Computed values

CGeSi$_3$ (space group C2/m) was studied in GGA-PBEsol, where its shortest distance from Ge to its first shell of neighbours equals 2.078 Å and its longest distance from Ge to its first shell of neighbours equals 2.078 Å.
A15 Nb$_3$Ge (-1.5% biaxial strain in the (111) plane) was studied in r²SCAN (remark: doubtful: the cells may differ in a second way, such as a distortion that only some of them made, so their differences needn't come from the stated change), where its shortest distance from Ge to its first shell of neighbours equals 2.861 Å, its longest distance from Ge to its first shell of neighbours equals 2.869 Å and its strain normal to the (111) plane equals 1.841 %.
Within r²SCAN, PtPdNi$_2$SiGe$_3$ (space group Pm) is found to have a shortest distance from Ge to its first shell of neighbours of 2.323 Å and a longest distance from Ge to its first shell of neighbours of 2.771 Å.
Within r²SCAN, Zr2Ti3Ge4 (space group P21/c) is found to have a shortest distance from Ge to its first shell of neighbours of 2.539 Å and a longest distance from Ge to its first shell of neighbours of 2.968 Å.